| compound | case | functional | remark | IR intensity per cell with the field normal to the surface [km/mol] |
|---|---|---|---|---|
| α-cristobalite SiO2(101) slab bearing 4.9 single silanols (≡Si-OH) per square nanometer of surface | band of the antisymmetric N-C stretch of CH3 bonded to N (mixed with the rock of CH3 bonded to N; the lower in wavenumber of 2 such; one mode per cell) at the reacting site after the step O-HfCl3* + Me2NNH2 → O-HfCl2(NHNMe2)* + HCl (earlier: HfCl4 binds at O-H and loses Cl as HCl), 1.6 nm² surface cell | r2SCAN+rVV10 | not checked against measurements; the product may have lower forms | 4.7 |